{"formula": "AgMg (101̄0)", "sg": "R3̄m, #166", "case": "5.2 Å thin film", "xc": "PBE", "remark": "doubtful", "density of states N(E) averaged over approximately EF ± 0.2 eV [states/eV per atom]": 0.418}
{"formula": "NiVSi (110)", "sg": "F4̄3m, #216", "case": "7.8 Å thin film", "xc": "PBE", "remark": "doubtful", "density of states N(E) averaged over approximately EF ± 0.2 eV [states/eV per atom]": 0.614}
{"formula": "Ru5Rh2", "sg": "C2/m", "xc": "r2SCAN+SOC", "density of states N(E) averaged over approximately EF ± 0.2 eV [states/eV per atom]": 1.019}
{"formula": "VTiO₄", "sg": "Cmmm, #65", "xc": "PBE", "density of states N(E) averaged over approximately EF ± 0.2 eV [states/eV per atom]": 0.488, "spin polarization near EF [%]": 99.64, "largest on-site spin moment [μ_B]": 0.953}
{"formula": "Ag2In5", "sg": "C2/m", "xc": "PBEsol", "density of states N(E) averaged over approximately EF ± 0.2 eV [states/eV per atom]": 0.390}
{"formula": "hcp Cd", "sg": "P63/mmc", "case": "(0001) surface, 5.6 Å film", "xc": "PBE", "density of states N(E) averaged over approximately EF ± 0.2 eV [states/eV per atom]": 0.322}
{"formula": "cerium hexaboride (CeB₆)", "sg": "Pm3̄m, #221", "xc": "LDA", "remark": "doubtful", "density of states N(E) averaged over approximately EF ± 0.2 eV [states/eV per atom]": 0.750, "spin polarization near EF [%]": 53.11}
{"formula": "B20 nickel monosilicide (001)", "case": "11.2 Å thin film", "xc": "LDA", "density of states N(E) averaged over approximately EF ± 0.2 eV [states/eV per atom]": 0.345}
{"formula": "ordered Mg₀.₅Hg₀.₅S (110)", "sg": "P4/mmm, #123", "case": "13.6 Å thin film", "xc": "r2SCAN", "density of states N(E) averaged over approximately EF ± 0.2 eV [states/eV per atom]": 0.160}
{"formula": "rock-salt ScP", "sg": "Fm-3m", "case": "(001) surface, 13.3 Å film", "xc": "LDA", "density of states N(E) averaged over approximately EF ± 0.2 eV [states/eV per atom]": 0.134}
{"formula": "Al₂RhRu", "case": "(110) slab, t ≈ 10 Å, outermost Al atoms replaced with Ge", "xc": "r2SCAN", "density of states N(E) averaged over approximately EF ± 0.2 eV [states/eV per atom]": 0.417}
{"formula": "Ta2Nb3CN4", "sg": "I4/mmm", "xc": "PBEsol", "remark": "doubtful: the k-mesh, or the interpolation on it, may be too coarse", "density of states N(E) averaged over approximately EF ± 0.2 eV [states/eV per atom]": 0.416}
{"formula": "B2 CoHf", "sg": "Pm3̄m, #221", "xc": "r2SCAN", "remark": "not the ground state; doubtful", "density of states N(E) averaged over approximately EF ± 0.2 eV [states/eV per atom]": 0.403, "spin polarization near EF [%]": 62.08, "largest on-site spin moment [μ_B]": 1.351}
{"formula": "PtNi (101̄0)", "sg": "R3̄m, #166", "case": "5.4 Å thin film", "xc": "PBEsol", "density of states N(E) averaged over approximately EF ± 0.2 eV [states/eV per atom]": 1.670, "spin polarization near EF [%]": -56.83, "largest on-site spin moment [μ_B]": 0.885}
{"formula": "Al₄CuAu (100)", "sg": "I422, #97", "case": "12.3 Å thin film", "xc": "PBE", "density of states N(E) averaged over approximately EF ± 0.2 eV [states/eV per atom]": 0.373}
{"formula": "nickel germanide (NiGe)", "case": "(001) slab, t ≈ 9 Å, outermost Ge atoms replaced with Si", "xc": "optB86b-vdW", "remark": "doubtful", "density of states N(E) averaged over approximately EF ± 0.2 eV [states/eV per atom]": 0.561}
{"formula": "MoW₂Si₆ (001)", "sg": "Immm, #71", "case": "9.7 Å thin film", "xc": "LDA", "density of states N(E) averaged over approximately EF ± 0.2 eV [states/eV per atom]": 0.513}
{"formula": "Au", "sg": "Fm-3m", "case": "(001) surface, 10.4 Å film", "xc": "PBE", "density of states N(E) averaged over approximately EF ± 0.2 eV [states/eV per atom]": 0.304}
{"formula": "Bi₂Au", "case": "(111) slab, t ≈ 8 Å, outermost Bi atoms replaced with Sn", "xc": "PBE", "remark": "doubtful", "density of states N(E) averaged over approximately EF ± 0.2 eV [states/eV per atom]": 0.301}
{"formula": "zinc-blende FeN", "sg": "F-43m", "case": "(110) surface, 4.4 Å film", "xc": "PBEsol", "remark": "doubtful", "density of states N(E) averaged over approximately EF ± 0.2 eV [states/eV per atom]": 0.811}
{"formula": "BiFeI (100)", "sg": "Pmn2₁, #31", "case": "9.3 Å thin film", "xc": "PBE", "density of states N(E) averaged over approximately EF ± 0.2 eV [states/eV per atom]": 0.832, "spin polarization near EF [%]": -42.01, "largest on-site spin moment [μ_B]": 2.618}
{"formula": "AlRe₂B₂", "sg": "Cmmm, #65", "xc": "LDA", "density of states N(E) averaged over approximately EF ± 0.2 eV [states/eV per atom]": 0.300}
{"formula": "SnZnLi₃ (112̄0)", "sg": "R3m, #160", "case": "9.1 Å thin film", "xc": "PBE", "density of states N(E) averaged over approximately EF ± 0.2 eV [states/eV per atom]": 0.260}
{"formula": "PbGe (112̄0)", "sg": "P3m1, #156", "case": "3.9 Å thin film", "xc": "AM05", "density of states N(E) averaged over approximately EF ± 0.2 eV [states/eV per atom]": 0.461}